DFT results

Calculations on a Ga atom (bonded to 4 O; 3.86 Å from the defect) at an O vacancy holding one H (charge -1; as H on metal; the missing O was bonded to 1 Ga and 3 Zn; nearest metals Zn at 1.7 Å, Ga at 1.7 Å, Zn at 1.8 Å, Zn at 2.1 Å and Zn at 3.7 Å) in amorphous Ga-Zn oxide (Ga:Zn = 1:1) with LAK on r2SCAN geometries (remark: such values missed their lab check; a learned potential made the glass; it may ionize in a larger cell; metals trap two of the electrons) yield a nuclear quadrupole coupling constant C_Q of ⁷¹Ga of -18.7 MHz.